{"compound": "tetragonal AlCu6Co", "space_group": "P4/mmm", "system": "point defect V_{Al}×, 32-site supercell, all Δμ = 0 relative to the elemental phases", "method": "HSE06 hybrid DFT", "remark": "doubtful: it includes the strain energy of another functional's geometry", "formation energy [eV]": 1.43}
{"compound": "(10-10) hexagonal Pt2IrY3Mg3 surface", "space_group": "P-62m", "system": "18.9 Å slab", "method": "DFT (PBEsol)", "electron work function [eV]": 3.19}
{"compound": "(110) tetragonal Cu3Au5 surface", "space_group": "P4/mmm", "system": "10.0 Å slab", "method": "HSE06 hybrid DFT", "remark": "doubtful: it includes the strain energy of another functional's geometry", "specific surface energy [J/m2]": 1.08}
{"compound": "CaF2", "space_group": "Fm-3m", "system": "(311) surface, 8.2 Å film", "method": "HSE06 hybrid DFT", "specific surface energy [J/m2]": 1.02, "experiment": "CaF2 (Fm-3m): surface energy 0.45 J/m² (298 K)"}
{"compound": "Al3Ti", "system": "(111)-oriented film, thickness t ≈ 11 Å", "method": "DFT-LDA", "electronic density of states near the Fermi level (within about 0.2 eV) [states/eV per atom]": 0.396}
{"compound": "(010) monoclinic SbAlTe3 surface", "space_group": "P21/m", "system": "8.1 Å slab", "method": "HSE06 hybrid DFT", "theoretical direct band gap [eV]": 1.782}
{"compound": "YbCr2Si2", "space_group": "I4/mmm", "method": "mBEEF", "remark": "4f moments left out", "total magnetic moment per atom [μB per atom]": 0.05}
{"compound": "cooperite (PtS)", "system": "point defect Zr_{Pt}, 1 of 16 replaced", "method": "r2SCAN meta-GGA", "a [Å]": 3.507, "unit-cell parameter c [Å]": 6.168, "mean dopant–neighbour distance over the 4 closest atoms [Å]": 2.537, "relative change in volume per atom [%]": 1.580}